First-principles data

Ti3Te (Pm-3n) (no spin) was studied in DFT (r2SCAN), where its shear elastic modulus equals 22 GPa and its Young's modulus E equals 63 GPa.
Y3FeC (Cmcm) was studied in DFT (PBE), where its E$_{form}$ equals -0.02 eV/atom.
Within r2SCAN+U, CoPtO$_3$ (R3c) is found to have a net magnetization of 0.00 μB/atom.
Re$_2$RuB$_2$ (P6$_3$/mmc) was studied in DFT (r2SCAN), where its net magnetization equals 0.00 μB/atom.
MgVO$_3$ (P-1) was studied in DFT (PBE), where its net magnetization equals 0.20 μB/atom.
FeO (P3$_1$21) was studied in r2SCAN+U, where its E$_{form}$ equals -1.42 eV/atom. As measured, FeO (Fm-3m) has a formation enthalpy of -272 kJ/mol.
Within r2SCAN+U, ZrVF6 (Fm-3m) is found to have a largest atomic magnetic moment of 2.26 μ_B, a magnetization of 0.00 T and an energetic preference for ferromagnetism over the lowest-lying alternative ordering of -4 meV per magnetic atom.
Within DFT (r2SCAN), TaNbCo2B4 (Pmc21) is found to have a shear elastic modulus of 189 GPa and a Young's modulus E of 471 GPa.
Within r2SCAN+rVV10, EuCO3 (P63mc) is found to have a net magnetization of 1.40 μB/atom.
Within DFT (PBE), Cs$_2$Na$_3$InTe$_4$ (C222) is found to have an E$_{form}$ of -0.91 eV/atom.
Within DFT (r2SCAN), Y$_2$NiSi$_2$ (Amm2) is found to have a ρ$_{calc}$ of 4.93 g/cc, an atomization energy per atom of 5.28 eV/atom and an electronic DOS g(E$_F$) of 0.69 per eV per atom.
MgMn$_2$O$_4$ (I4$_1$/amd) was studied in r2SCAN+U, where its ρ$_{calc}$ equals 4.30 g/cc and its signed distance to the hull of all other phases (positive above) equals -9 meV per atom.
Within the Hubbard-I limit (on PBEsol, with multiplets scaled as the lanthanides' are), U$_4$As$_3$N$_4$ (Amm2) is found to have a valence of the f ion in the Hubbard-I limit of 4 and a Hubbard-I charge-transfer energy Δ$_{CT}$ (filled bands → f shell) of 1.7 eV.
K$_2$VO$_3$ (Cmcm) was studied in r2SCAN+U+rVV10 (remark: the magnetic order is undecided), where its largest atomic magnetic moment equals 0.74 μ_B, its magnetization equals 0.13 T and its energetic preference for ferromagnetism over the lowest-lying alternative ordering equals 0.0 meV per magnetic atom.
Within DFT (r2SCAN), KCN (C2/m) is found to have a mean atomic volume of 19.3 Å3/atom.
Within DFT (r2SCAN), BiSc$_3$Te$_3$ (P2$_1$/m) is found to have a net magnetization of 0.00 μB/atom.
Within DFT (r2SCAN), CoPd$_2$ (Immm) is found to have a ρ$_{calc}$ of 10.85 g/cc, a signed distance to the hull of all other phases (positive above) of 32 meV per atom, an atomization energy per atom of 4.30 eV/atom and an electronic DOS g(E$_F$) of 0.61 per eV per atom.
Within DFT (PBE), TiCl$_3$ (P6$_3$22) is found to have a largest atomic magnetic moment of 0.83 μ_B, a magnetization of 0.13 T, an absolute spin polarisation at the Fermi level of 100 % and an energetic preference for ferromagnetism over the lowest-lying alternative ordering of 38 meV per magnetic atom.
LaOF (F-43m) was studied in DFT (r2SCAN), where its ρ$_{calc}$ equals 6.09 g/cc, its signed distance to the hull of all other phases (positive above) equals 48 meV per atom and its atomization energy per atom equals 6.66 eV/atom. When LaOF (phase not stated) is measured, the density is 6.02 g/cm³.
Sc2Ni3Al4Si6 (I4/mmm) was studied in DFT (PBE), where its mean atomic volume equals 15.2 Å3/atom.
Within DFT (r2SCAN), Na$_2$NiSnO$_4$ (P2/m) is found to have an E$_{form}$ of -1.72 eV/atom.
Within an optimally tuned hybrid (PBE-based, with a spin-orbit correction), Cs$_2$NaTaS$_4$ (P2$_1$/m) is found to have a computed lowest direct band gap minus fundamental band gap from the optimally tuned hybrid of 0.05 eV.
Within G0W0 with the Bethe-Salpeter equation (from r2SCAN), LiClO4·H2O (P1) (remark: estimated for the indirect exciton, with the direct one at 8.14 eV) is found to have a computed optical gap E$_{opt}$ from G_0W_0 plus the Bethe-Salpeter equation of 7.81 eV.
Within DFT (r2SCAN), YOCl (R-3m) is found to have a ρ$_{calc}$ of 3.90 g/cc, a signed distance to the hull of all other phases (positive above) of -101 meV per atom and an atomization energy per atom of 6.19 eV/atom.